{"compound": "sapphire (aluminium oxide)", "system": "C incorporated on the O sublattice paired with an O monovacancy (C_O–V_O), charge +1, spin 1/2, about C1 symmetry, nucleus: Al with 5 O at 1.88 to 2.02 Å and 1 C at 1.99 Å, 1.99 Å from the atom with the most spin", "method": "PBEsol on HSE06 geometries", "quadrupole coupling eQVzz/h of ²⁷Al [MHz]": -6.44, "net spin on the atom (in its Voronoi cell) [electrons]": 0.034}
{"compound": "2H-aluminium nitride", "system": "Ge incorporated on the N sublattice (Ge_N), charge 0, spin 1/2, about C1 symmetry, nucleus: Al with 3 N at 1.85 to 1.88 Å and 1 Ge at 2.28 Å, 2.28 Å from the atom with the most spin", "method": "DD-PBE0 on HSE06 geometries", "quadrupole coupling eQVzz/h of ²⁷Al [MHz]": 7.22, "net spin on the atom (in its Voronoi cell) [electrons]": 0.123}
{"compound": "InGaZnO4 (indium gallium zinc oxide)", "space_group": "P2/m", "system": "Al incorporated on the Ga sublattice paired with the F interstitial (Al_Ga–F_i), Ga and Zn ordered in rows, charge +2, spin 3/2, about C1 symmetry, nucleus: Al with 5 O at 1.82 to 1.96 Å and 1 F at 1.84 Å, part of the defect, 1.96 Å from the atom with the most spin", "method": "HSE06 hybrid DFT", "quadrupole coupling eQVzz/h of ²⁷Al [MHz]": 7.81, "field-gradient asymmetry η": 0.54, "net spin on the atom (in its Voronoi cell) [electrons]": -0.008, "net s spin on the atom (in its PAW sphere) [electrons]": -0.003, "net p spin on the atom (in its PAW sphere) [electrons]": -0.005, "net d spin on the atom (in its PAW sphere) [electrons]": -0.001}
{"compound": "α-quartz silicon(IV) oxide", "system": "Al incorporated on the Si sublattice (Al_Si), charge 0, spin 1/2, about C1 symmetry, nucleus: Al with 4 O at 1.69 to 1.83 Å, part of the defect, 1.83 Å from the atom with the most spin", "method": "r2SCAN on HSE06 geometries", "remark": "HSE06, which gave the structure, may spread the hole too far", "quadrupole coupling eQVzz/h of ²⁷Al [MHz]": 12.7, "net spin on the atom (in its Voronoi cell) [electrons]": -0.013}
{"compound": "ordered Hf0.5Zr0.5O2", "space_group": "Pc", "system": "Al incorporated on the Zr sublattice (Al_Zr), polar orthorhombic phase, Hf and Zr in alternate (001) planes, charge 0, spin 1/2, about C1 symmetry, nucleus: Al with 6 O at 1.92 to 2.00 Å, part of the defect, 1.97 Å from the atom with the most spin", "method": "r2SCAN on HSE06 geometries", "remark": "a lower, rearranged state exists", "quadrupole coupling eQVzz/h of ²⁷Al [MHz]": 2.94, "net spin on the atom (in its Voronoi cell) [electrons]": -0.009}
{"compound": "wurtzite gallium mononitride", "system": "Al incorporated on the Ga sublattice paired with a N self-interstitial (Al_Ga–N_i), charge +2, spin 1/2, about C1 symmetry, nucleus: Al with 4 N at 1.84 to 1.91 Å, part of the defect, 1.91 Å from the atom with the most spin", "method": "HSE06 hybrid DFT", "quadrupole coupling eQVzz/h of ²⁷Al [MHz]": 19.6, "field-gradient asymmetry η": 0.16, "net spin on the atom (in its Voronoi cell) [electrons]": 0.012, "net s spin on the atom (in its PAW sphere) [electrons]": 0.001, "net p spin on the atom (in its PAW sphere) [electrons]": 0.003, "net d spin on the atom (in its PAW sphere) [electrons]": 0.004}
{"compound": "diamond cubic Si", "space_group": "Fd-3m", "system": "Al on Si's site next to Pt on Si's site, charge 0, spin 1/2, about C1 symmetry, nucleus: Al with 3 Si at 2.43 to 2.45 Å and 1 Pt at 2.44 Å, part of the defect, 3.86 Å from the atom with the most spin", "method": "DD-PBE0 on HSE06 geometries", "quadrupole coupling eQVzz/h of ²⁷Al [MHz]": 8.91, "net spin on the atom (in its Voronoi cell) [electrons]": 0.021}
{"compound": "bixbyite indium sesquioxide", "system": "Al incorporated on the In sublattice (Al_In), charge +1, spin 1/2, on the In site with 6 O at a mean 2.19 Å, about C2 symmetry, nucleus: Al with 6 O at 1.93 to 2.00 Å, part of the defect, 1.93 Å from the atom with the most spin", "method": "DD-PBE0 on HSE06 geometries", "remark": "the sign means little, as η is near 1", "quadrupole coupling eQVzz/h of ²⁷Al [MHz]": 2.36}